Simulation summary

* NiW, thin film exposing the (110) face, about 9 Å thick, with Pt for the outermost W: PBE mean density of states in a window of roughly ±0.2 eV centred on E_F 0.982 states/eV per atom
* orthorhombic CoNiSi2 in No. 26, (010) facet, 11.5 Å film: r²SCAN mean density of states in a window of roughly ±0.2 eV centred on E_F 0.405 states/eV per atom
* marcasite FeTe2, (001) facet, 7.8 Å film: PBE (remark: doubtful) mean density of states in a window of roughly ±0.2 eV centred on E_F 0.938 states/eV per atom
* tetragonal Cu2STe in No. 99, 2D sheet, 2 layers: r²SCAN mean density of states in a window of roughly ±0.2 eV centred on E_F 0.621 states/eV per atom
* orthorhombic TiMo2RuN2 in No. 44: PBEsol mean density of states in a window of roughly ±0.2 eV centred on E_F 0.544 states/eV per atom
* Ir2P, thin film exposing the (111) face, about 10 Å thick, with Ru for the outermost Ir: revPBE mean density of states in a window of roughly ±0.2 eV centred on E_F 0.799 states/eV per atom
* monoclinic CrMnB8 in No. 12, (100) facet, 8.1 Å film: PBEsol mean density of states in a window of roughly ±0.2 eV centred on E_F 0.270 states/eV per atom
* Ta2C in R-3m: PBE mean density of states in a window of roughly ±0.2 eV centred on E_F 0.602 states/eV per atom, average v_F 3.843 10⁵ m/s